Q: What does HISS give for the F-decorated V_S near the interface of h-BN on 1L MoS2 (at a depth of 1.5 Å in single-layer MoS2 from interface 1) (remark: one site in one model; the defect moves or rebonds away from this site; includes a wider rearrangement of the stack; not checked against measurements)?
A: The binding energy E_b referenced to an isolated F atom, positive for a bound state, with the defect charge unchanged at +1 is 5.43 eV, the binding energy E_b referenced to an isolated F atom, positive for a bound state, with the defect charge unchanged at 0 is 4.43 eV, the ΔE_b (positive if bound) vs. a free F atom, E_F = E_v of monolayer MoS2 is 5.43 eV and the E_b relative to an isolated F atom (positive if bound), E_F at midgap of monolayer MoS2 is 4.47 eV.